rev-vdW-DF2//r²SCAN+rVV10 run on Si(100)-(2×1), with one H on each dimer atom, etch step (*Si)2(*SiH)SiH + H2O(g) → (*Si)(*SiH)SiH(OH) + *SiH (H2O breaking the Si-Si back bond), 1.18 nm² cell (remark: r2SCAN+rVV10 missed its lab check on barriers) finished: activation barrier (from the adsorbed state) = 1.50 eV, transition-state energy (relative to the separated reactants) = 1.29 eV, reverse barrier = 1.30 eV, overall barrier (largest rise from any state to a later one) = 1.50 eV
ωB97M-V//r²SCAN+rVV10 run on amorphous SiO2 with 4.1 OH per nm², reaction O-H* + Si(OH)(OtBu)3 → O-Si(OtBu)3* + H2O (Si(OH)(OtBu)3 = tris(tert-butoxy)(hydroxy)silane), 1.45 nm² cell (remark: r2SCAN+rVV10 missed its lab check on barriers; one patch of a glass that a learned potential made; the slab has a lower form) finished: activation barrier (from the adsorbed state) = 1.69 eV, transition-state energy (relative to the separated reactants) = 0.13 eV